Q: What does r2SCAN+rVV10 give for an F atom (bonded to Hf, and to Ru of the surface; one of 3 alike) of intact adsorbed HfF4 on clean Ru(0001) surface (coverage 0.99 × 10¹⁴ cm⁻²)?
A: The bond length F-Hf is 2.03 Å, the bond length F-Ru (to the surface) is 2.24 Å and the height above the adsorbate-free surface's top heavy atom is 2.3 Å.

Task: estimate the r2SCAN+rVV10 result for an F atom (bonded to Hf; accepting an H bond from O; one of 3 alike) of intact adsorbed HfF4 on TiN(111), with a full layer of O in the places of the next N, and H on one O in three (coverage 1.08 per nm²) (remark: an idealized termination).
Answer: bond length F-Hf 1.94 Å, hydrogen-bond length from H to its acceptor (accepted from O) 1.60 Å and height above the adsorbate-free surface's top heavy atom 2.2 Å

Q: What does PBEsol at r2SCAN's lattice give for F(O) in HfZrO4 (HZO) (Pc) (polar orthorhombic phase, alternating Hf and Zr (001) planes, +1 charge state, 3-fold coordinated O site, C1 symmetry)?
A: The bond length F-Hf (the shortest at the defect) is 2.145 Å.

Task: estimate the r2SCAN+rVV10 result for an F atom (bonded to Hf of the surface; accepting an H bond from O) of reacted HF (split into F (on Hf) and H (on O)) on HfO2(001) (monoclinic, clean surface) (coverage 0.95 × 10¹⁴ cm⁻²) (remark: the surface is metastable, as it has a lower form; other products may be lower).
Answer: bond length F-Hf (to the surface) 1.95 Å, hydrogen-bond length from H to its acceptor (accepted from O) 1.94 Å and height above the adsorbate-free surface's top heavy atom 0.5 Å